Calculated properties

| crystal | case | method | remark | result |
|---|---|---|---|---|
| nitrogen substituting for oxygen near the interface of amorphous HfO$_2$ on amorphous InGa$_3$Zn$_2$O$_8$ | 1.5 Å from interface 1 in a-InGa$_3$Zn$_2$O$_8$, coordinated by 2 Ga and 1 Hf | TASK | one site in one model; the glass itself may hold the carrier; a nearby site is lower; a lower state of another sort isn't counted; includes a wider rearrangement of the stack; not converged with the cell's size; an unsure charge correction; the same calculation in HSE06 missed its lab check | ε(+3/+1) − E$_{VBM}$, a-InGa$_3$Zn$_2$O$_8$ 1.74 eV |
| N on O's site near the interface of amorphous Al2O3 on amorphous InGa3Zn2O8 | 6.3 Å into the amorphous InGa3Zn2O8 from interface 1 | HISS | one site in one model; a metastable level in HSE06; the glass itself may hold the carrier; includes a wider rearrangement of the stack; an unsure charge correction; the same calculation in HSE06 missed its lab check | ε(+4/+3) − E$_{VBM}$, a-InGa$_3$Zn$_2$O$_8$ 3.72 eV |